Computed values

Task: estimate the r2SCAN meta-GGA result for a Zn atom (bonded to 5 O; 3.95 Å from the defect) at interstitial H (charge -1; as H on metal; nearest metals In at 1.9 Å, In at 2.1 Å, Zn at 2.7 Å, Zn at 2.9 Å and In at 3.1 Å) in amorphous multicomponent oxide with In, Ga and Zn cations in a mole ratio of 5:1:6 (remark: not checked against measurements; a learned potential made the glass; usually not the lowest form at this charge; without the cell's charged background, about 0.2 eV higher per unit of positive charge; with the core hole its sign may differ).
Answer: Zn 1s XPS binding energy shift (initial-state approximation) referenced to the mean of all Zn sites in the defect-free film -0.19 eV and initial-state ΔBE(Zn 1s) vs. the same atom without the defect 0.02 eV

Task: estimate the r2SCAN+rVV10//rev-vdW-DF2 result for gaseous Ba2(C9H19N4)4 in the saturated vapor over solid Ba2(C9H19N4)4 (C9H19N4 has SMILES CC(=CC(C)=NN(C)C)[N-]N(C)C) (molecular crystal, space group P-1, 1 formula unit per primitive cell) (remark: the same calculation in rev-vdW-DF2 missed its lab check on differences between like compounds; melting and decomposition are ignored; a very soft mode may overstate the entropy and pressure).
Answer: vapor mole fraction y_i at P_sat = 1 Torr 5e-05